| Compound | Space group | Functional | Computed energy band gap [eV] |
|---|---|---|---|
| V5Pt | Cmmm | r2SCAN+SOC | 0.00 |